We ran r2SCAN+D3(BJ)-ATM on NbMg2N3 (C2/m, #12) and found that its static dielectric constant is 122.0.
We ran GGA-PBEsol on Cd4BeSe5 (I-4, #82) (remark: doubtful) and found that its static dielectric constant is 10.9.
When Ga4P3As (P3m1, #156) ((11-20)-plane biaxial strain: -0.5%) is calculated with GGA-PBEsol (remark: doubtful), the static dielectric constant is 12.7.
When IrNaK2H6 (Fm-3m, #225) ((110)-plane biaxial strain: -0.8%) is calculated with GGA-PBEsol, the static dielectric constant is 8.5.
When GeC (P4_2/mnm, #136) is calculated with r²SCAN, the static dielectric constant is 10.4.
We ran r²SCAN on Zn3Cd2S2Se3 (Imm2, #44) ((001)-plane biaxial strain: +1%) and found that its static dielectric constant is 9.7.
When H4PbNCl3 (R3, #146) (shear strain of +3.38% between the [1-100] and [0001] directions) is calculated with GGA-PBEsol, the static dielectric constant is 15.8.
When SnSrF6 (P312, #149) (shear strain of +5.4% between the [11-20] and [1-100] directions) is calculated with r2SCAN+D3(BJ)-ATM, the static dielectric constant is 6.3.
When TaAgCs2Se4 (Fddd, #70) (uniaxial strain ε = +1% along [010]) is calculated with GGA-PBEsol, the static dielectric constant is 7.5.
When PoGa2S4 (I4/m, #87) ((001)-plane biaxial strain: +1.2%) is calculated with GGA-PBEsol, the static dielectric constant is 13.3.
When BiSrBO4 (C2/m, #12) (in the BaBiBO4 lattice) is calculated with r²SCAN, the static dielectric constant is 21.5.
When Cd2SiO4 (C2/m, #12) is calculated with GGA-PBEsol (remark: doubtful), the static dielectric constant is 23.4.
When CaPtAs2O8 (C2/m) (+1% biaxial strain in the (001) plane) is calculated with r²SCAN, the static dielectric constant is 12.7.
We ran r²SCAN on Ca5TeSe4 (Immm, #71) (under 1 GPa) and found that its static dielectric constant is 11.2.
When SnGeO4 (I41md) is calculated with GGA-PBEsol (remark: doubtful), the static dielectric constant is 16.6.
We ran GGA-PBEsol on cristobalite-type GeO2 (P4_12_12, #92) (uniaxially strained by +2.25% along [100], zero transverse strain) and found that its static dielectric constant is 5.7. Experimentally, unstrained GeO2 (phase not stated) has a static permittivity of 7.44 (in the basal plane, 298 K, infrared).